First-principles data

[r2SCAN+rVV10] Zr2S5 (P2_1/m, monoclinic): enthalpy of formation = -1.59 eV atom⁻¹
[DFT-r2SCAN] Ca4HfAs4 (R3, rhombohedral): enthalpy of formation = -1.26 eV atom⁻¹
[r2SCAN+rVV10] Cu2Se3 (P3m1, trigonal): enthalpy of formation = -0.14 eV atom⁻¹
[DFT-r2SCAN] EuTa2S6 (P-1, triclinic): enthalpy of formation = -1.35 eV atom⁻¹
[DFT-r2SCAN] MgBeO2 (R-3m, rhombohedral): enthalpy of formation = -2.62 eV atom⁻¹
[DFT-r2SCAN] IrAsP (P2_1/c, monoclinic): enthalpy of formation = -0.72 eV atom⁻¹
[r2SCAN+U+rVV10] RaFe2O3(OH)2·9H2O (P-1, triclinic): enthalpy of formation = -1.26 eV atom⁻¹
[DFT-r2SCAN] CsK2Si2NH4F20 (P1, triclinic): enthalpy of formation = -2.34 eV atom⁻¹
[DFT-r2SCAN] Sr2Lu2O5 (P2_1/m, monoclinic): enthalpy of formation = -3.45 eV atom⁻¹
[r2SCAN+U] SrFe2SiO5 (P6_3, hexagonal): enthalpy of formation = -2.41 eV atom⁻¹
[DFT-r2SCAN] Ti4MoN4 (I4/m, tetragonal): enthalpy of formation = -1.63 eV atom⁻¹
[DFT-r2SCAN] ZrB3 (R-3m, rhombohedral): enthalpy of formation = -0.52 eV atom⁻¹
[r2SCAN+U] Y2Mn2O5 (Cmcm, orthorhombic): enthalpy of formation = -2.99 eV atom⁻¹
[r2SCAN+rVV10] SnNb2F12 (P-3, trigonal), spin-unpolarized: enthalpy of formation = -3.17 eV atom⁻¹
[DFT-r2SCAN] V2PdAu2 (Immm, orthorhombic): enthalpy of formation = -0.17 eV atom⁻¹
[r2SCAN+rVV10] Mg2SnPBr3 (P4/nmm, tetragonal): enthalpy of formation = -0.91 eV atom⁻¹
[r2SCAN+rVV10] SbAsTe3 (C2/m, monoclinic): enthalpy of formation = -0.05 eV atom⁻¹
[HSEsol] LiBaAs (P-6m2): enthalpy of formation = -1.10 eV atom⁻¹
[r2SCAN+U+rVV10] AlZrF7 (P2_1/c, monoclinic), spin-unpolarized: enthalpy of formation = -3.98 eV atom⁻¹
[DFT-r2SCAN] Ta2Os3IrAl2 (Pn-3m, cubic): enthalpy of formation = -0.63 eV atom⁻¹
[r2SCAN+U] AgTiO2 (Pmmn): enthalpy of formation = -2.40 eV atom⁻¹
[r2SCANh] Ti2ON2 (Iba2): enthalpy of formation = -2.18 eV atom⁻¹
[r2SCAN+rVV10] NbVS3 (P-3): enthalpy of formation = -1.37 eV atom⁻¹
[DFT-r2SCAN] YTi4N5 (C2/m, monoclinic): enthalpy of formation = -1.90 eV atom⁻¹
[r2SCAN+rVV10] FeScAlCrTe6 (P21/m): enthalpy of formation = -0.60 eV atom⁻¹
[DFT-r2SCAN] Ta12O11 (P4/mmm): enthalpy of formation = -2.01 eV atom⁻¹
[DFT-r2SCAN] BaSrZrO4 (P-31m, trigonal): enthalpy of formation = -3.13 eV atom⁻¹
[r2SCAN+rVV10] BiTeF (P3m1): enthalpy of formation = -1.24 eV atom⁻¹
[r2SCAN+rVV10] Zn4InP5 (Cmc21): enthalpy of formation = -0.22 eV atom⁻¹
[DFT-r2SCAN] Bi2O3 (P3221): enthalpy of formation = -1.18 eV atom⁻¹ [measured: Bi2O3 (P21/c): formation enthalpy = -571 kJ/mol (298 K)]
[DFT-r2SCAN] MnFe11B24 (Pm): enthalpy of formation = -0.13 eV atom⁻¹
[DFT-r2SCAN] HfTiMn2 (Fm-3m): enthalpy of formation = -0.04 eV atom⁻¹